We ran GGA-PBEsol on P<sub>Cu</sub> in cubic Cu<sub>3</sub>AsS<sub>4</sub> (P-43m, no. 215) (substituted fraction x = 1/12) and found that its substitutional energy is 1.06 eV.
When Ge<sub>As</sub> (site 2 of 5) in monoclinic Ga<sub>2</sub>In<sub>2</sub>BAs<sub>5</sub> (Cm, no. 8) (substituted fraction x = 1/15) is calculated with r²SCAN+D3(BJ)+SOC (remark: doubtful: it includes the strain energy of another functional's geometry), the substitutional energy is 1.09 eV.
When Cr<sub>Si</sub> in tetragonal Ba<sub>3</sub>SiO<sub>5</sub> (I4/mcm, no. 140) (substituted fraction x = 1/4) is calculated with HSE (remark: doubtful: it includes the strain energy of another functional's geometry), the substitutional energy is 3.73 eV.
We ran MS0 on Au substituting for Cu in YNi3Cu2 (P6/mmm) (1 in 12) (remark: doubtful: it includes the strain energy of another functional's geometry) and found that its substitutional energy is -0.31 eV.
We ran r²SCAN on Hg<sub>Ga</sub> (6-fold site) in orthorhombic intermetallic KGa<sub>3</sub> (F222, no. 22) (substituted fraction x = 1/18) and found that its substitutional energy is 0.32 eV.
We ran GGA-PBEsol on La<sub>Ra</sub> in tetragonal radium vanadium niobium oxide (Ra<sub>2</sub>VNbO<sub>6</sub>) (I4/mmm, no. 139) (substituted fraction x = 1/6) (remark: not the ground state) and found that its substitutional energy is -1.13 eV.
When I substituting for Se (site 2 of 4) in NbW3Se8 (Pmm2) (1 in 16) is calculated with r²SCAN+D3(BJ), the substitutional energy is 1.23 eV.
When Ga<sub>Zn</sub> in cubic intermetallic CoPtZn<sub>2</sub> (Fm-3m, no. 225) (substituted fraction x = 1/16) is calculated with r²SCAN (remark: doubtful), the substitutional energy is -0.59 eV.
When W<sub>Si</sub> in C54-TiSi<sub>2</sub> (substituted fraction x = 1/24) is calculated with GGA-PBEsol, the substitutional energy is 2.17 eV.
We ran AM05 on vanadium incorporated on the Nb sublattice (16-fold site) in rhombohedral intermetallic Be<sub>3</sub>Nb (R-3m, no. 166) (substituted fraction x = 1/12) (remark: doubtful: it includes the strain energy of another functional's geometry) and found that its substitutional energy is 0.10 eV.
We ran r²SCAN on Pd<sub>Rh</sub> (site 2 of 5) in tetragonal intermetallic MoFeRh<sub>14</sub> (P4/mmm, no. 123) (substituted fraction x = 1/28) (remark: doubtful) and found that its substitutional energy is -0.04 eV.
We ran HSE on Sb<sub>Bi</sub> in rhombohedral barium bismuth oxide (Ba<sub>3</sub>BiO) (R-3m, no. 166) (substituted fraction x = 1/7) and found that its substitutional energy is -0.24 eV.
We ran PET-OMat-S (machine-learned potential) on In<sub>Ga</sub> (next to 2 As and 2 Bi) in monoclinic Ga<sub>4</sub>As<sub>3</sub>Bi (C2, no. 5) (substituted fraction x = 1/24) and found that its substitutional energy is 0.42 eV.
We ran r²SCAN+D4 on Cl<sub>Se</sub> in orthorhombic Cd<sub>3</sub>S<sub>2</sub>Se (Fdd2, no. 43) (substituted fraction x = 1/4) and found that its substitutional energy is 0.56 eV.
When Al substituting for N in AgBC4N4 (P-43m) (1 in 16) is calculated with HSE, the substitutional energy is 4.05 eV.
When Pd<sub>Rh</sub> in tetragonal intermetallic Nb<sub>5</sub>Ir<sub>4</sub>Rh (P4/mmm, no. 123) (substituted fraction x = 1/4) is calculated with vdW-DF3-opt1, the substitutional energy is 0.17 eV.
We ran r²SCAN+rVV10 on Ga<sub>Si</sub> (site 4 of 6) in monoclinic Sn<sub>2</sub>Ge<sub>2</sub>Si<sub>3</sub> (Cm, no. 8) (substituted fraction x = 1/18) (remark: doubtful: it includes the strain energy of another functional's geometry) and found that its substitutional energy is -0.07 eV.
We ran r²SCAN+SOC on Cu<sub>Ag</sub> in tetragonal intermetallic AuAg<sub>2</sub> (I4/mmm, no. 139) (substituted fraction x = 1/18) and found that its substitutional energy is 0.33 eV.
We ran MACE-MPA-0 (machine-learned potential) on S<sub>O</sub> (site 2 of 4) in monoclinic titanium tin oxide (Ti<sub>3</sub>SnO<sub>8</sub>) (P2, no. 3) (substituted fraction x = 1/16) and found that its substitutional energy is 4.28 eV.
We ran MACE-MPA-0 (machine-learned potential) on Sb<sub>Bi</sub> in monoclinic BiLa<sub>4</sub>As<sub>2</sub>Se (P2/m, no. 10) (substituted fraction x = 1/4) and found that its substitutional energy is -0.54 eV.
We ran r²SCAN+SOC on Bi<sub>Si</sub> in tetragonal tantalum silicide (Ta<sub>2</sub>Si) (I4/mcm, no. 140) (substituted fraction x = 1/8) and found that its substitutional energy is 5.23 eV.
When La<sub>Ba</sub> in cubic barium osmium indium oxide (Ba<sub>2</sub>OsInO<sub>6</sub>) (Fm-3m, no. 225) (substituted fraction x = 1/8) is calculated with r²SCAN+rVV10 (remark: not the ground state), the substitutional energy is -0.71 eV.
We ran HSE on Pb substituting for Cd in zinc-blende CdTe (F-43m) (1 in 16) (remark: doubtful: it includes the strain energy of another functional's geometry) and found that its substitutional energy is 0.94 eV.
When W substituting for Nb (site 1 of 4) in Ta2Nb7 (C2/m) (1 in 28) is calculated with SOGGA11 (remark: doubtful: it includes the strain energy of another functional's geometry), the substitutional energy is -0.10 eV.
When Cd<sub>Al</sub> (site 3 of 3) in tetragonal intermetallic RuNi<sub>4</sub>Al<sub>5</sub> (P4/mmm, no. 123) (substituted fraction x = 1/20) is calculated with vdW-DF2, the substitutional energy is 1.87 eV.
We ran r²SCAN+SOC on Sn substituting for Si (3-fold site) in La2CuSi2 (C2/m) (1 in 12) (remark: doubtful: it includes the strain energy of another functional's geometry) and found that its substitutional energy is 0.32 eV.
When F<sub>O</sub> in trigonal CdGeTeO<sub>6</sub> (P312, no. 149) (substituted fraction x = 1/18) is calculated with GGA-PBEsol, the substitutional energy is -0.05 eV.
We ran WC on Hf<sub>Zr</sub> in cubic scandium zirconium fluoride (ScZrF<sub>6</sub>) (Fm-3m, no. 225) (substituted fraction x = 1/4) (remark: doubtful: it includes the strain energy of another functional's geometry) and found that its substitutional energy is 0.02 eV.
We ran LDA on Al<sub>Ga</sub> in rhombohedral thallium gallium fluoride (TlGaF<sub>6</sub>) (R-3, no. 148) (substituted fraction x = 1/4) (remark: doubtful: it includes the strain energy of another functional's geometry) and found that its substitutional energy is -3.80 eV.
When Cs<sub>Ba</sub> in cubic barium iridium germanide (BaIrGe) (P2<sub>1</sub>3, no. 198) (substituted fraction x = 1/8) is calculated with r²SCAN+SOC, the substitutional energy is 2.17 eV.
When Zn substituting for Sb (site 1 of 3) in BiSb3S6 (P21/m) (1 in 12) is calculated with r²SCAN+rVV10, the substitutional energy is -0.02 eV.
When Sn<sub>S</sub> in tetragonal platinum sulfide (PtS) (P4<sub>2</sub>/m, no. 84) (substituted fraction x = 1/16) is calculated with HSE, the substitutional energy is 2.38 eV.